First-principles data

Task: estimate the DFT-PBEsol result for NiSnCl6 (R-3).
Answer: effective mass of electrons 2.03 m0

Task: estimate the DFT (LDA) result for 1T-SnSe2 (P-3m1).
Answer: effective mass of electrons 0.34 m0
In the lab, SnSe2 (P-3m1) shows an electron mass of 0.4 m_e (single crystal, effective mass, n-type, uncertainty 0.2).

Q: What does DFT (r2SCAN) give for scandium gallium aluminum nitride (Sc3GaAl2N6) (Cm, monoclinic) (+0.8% uniaxial strain along [001])?
A: The effective mass of electrons is 0.80 m0.

Task: estimate the r²SCAN+D3(BJ) result for ordered In0.5Al0.5S0.25Te0.75 (P3m1, trigonal) (+2% biaxial strain in the (0001) plane, other dimensions held).
Answer: effective mass of electrons 0.19 m0